DFT results

At the HSE06 on r2SCAN+rVV10 geometries level, Hf0.5Zr0.5O2 (polar orthorhombic Pca2₁) doped with Gd on 12.5% of the cation sublattice and charge-balanced by vacancies on 3.12% of O sites (uniform switching through the tetragonal structure, (111) film, ε_biax = -2%, one quasirandom Hf14Zr14Gd4O62 cell) (remark: not checked against measurements; the tetragonal structure is distorted; the reversed state isn't stable) shows a barrier height to the tetragonal (t) phase of 32.5 meV per formula unit.
At the r2SCAN+rVV10 level, Hf0.5Zr0.5O2 (polar orthorhombic Pca2₁) doped with Ho on 18.8% of the cation sublattice and charge-balanced by vacancies on 4.69% of O sites (σ = 0, Hf13Zr13Ho6O61 SQS (one configuration), homogeneous P reversal through P4_2/nmc) (remark: not checked against measurements; the polar phase is strongly distorted; a more distorted form of the stress-free polar phase is lower; the tetragonal structure is distorted; the reversed state isn't stable) shows a barrier height to the tetragonal (t) phase of 6.1 meV per formula unit.
At the HSE06 on r2SCAN+rVV10 geometries level, the polar Pca2₁ phase of Hf0.5Zr0.5O2 with 6.25 cat.% Al and Cl on 3.12% of anion sites (σ = 0, Hf15Zr15Al2O62Cl2 SQS (one configuration), homogeneous P reversal through P4_2/nmc) (remark: not checked against measurements; the tetragonal structure is distorted; the reversed state isn't stable) shows a barrier height to the tetragonal (t) phase of 25.2 meV per formula unit.
According to HSE06 on r2SCAN+rVV10 geometries, ZrO2 (polar orthorhombic Pca2₁) doped with K on 6.25% of the cation sublattice and charge-balanced by vacancies on 4.69% of O sites (σ = 0, Zr30K2O61 SQS (one configuration), homogeneous P reversal through P4_2/nmc) (remark: not checked against measurements; a more distorted form of the stress-free polar phase is lower; the tetragonal structure is distorted; the reversed state isn't stable) has a barrier height to the tetragonal (t) phase of 12.0 meV per formula unit.
At the r2SCAN+rVV10 level, polar orthorhombic (Pca21) Hf0.5Zr0.5O2 with Ca on 6.25% of the cation sites and compensating vacancies on 3.12% of the O sites ((001) film at -2% biaxial strain, one quasi-random Hf15Zr15Ca2O62 cell, uniform polarization reversal through the tetragonal structure) (remark: not checked against measurements; the tetragonal structure is distorted; the reversed state isn't stable) shows a barrier height to the tetragonal (t) phase of 33.1 meV per formula unit.
According to HSE06 on r2SCAN+rVV10 geometries, HfO2 (polar orthorhombic Pca2₁) doped with Ba on 6.25% of the cation sublattice and charge-balanced by vacancies on 3.12% of O sites (uniform switching through the tetragonal structure, (111) film, ε_biax = +2%, one quasirandom Hf30Ba2O62 cell) (remark: not checked against measurements; the tetragonal structure is distorted; the reversed state isn't stable) has a barrier height to the tetragonal (t) phase of 30.2 meV per formula unit.
According to r2SCAN+rVV10, polar orthorhombic (Pca21) Hf0.25Zr0.75O2 with Al on 12.5% of the cation sites and compensating vacancies on 3.12% of the O sites (stress-free, one quasi-random Zr21Hf7Al4O62 cell, uniform polarization reversal through the tetragonal structure) (remark: not checked against measurements; a more distorted form of the stress-free polar phase is lower; the tetragonal structure is distorted; the reversed state isn't stable) has a barrier height to the tetragonal (t) phase of 11.0 meV per formula unit.